## TaSn2/Ge (111) contact
r2SCAN results
areal energy density of the interface: 0.86 J/m2

## Zr3Cu4Si2/GaP (001) contact
r2SCAN results
areal energy density of the interface: 0.03 J/m2

## Ni3Al/Ge (001) contact
r2SCAN results
areal energy density of the interface: 0.90 J/m2

## CuAl2/AlAs (001) contact
r2SCAN results
areal energy density of the interface: 0.99 J/m2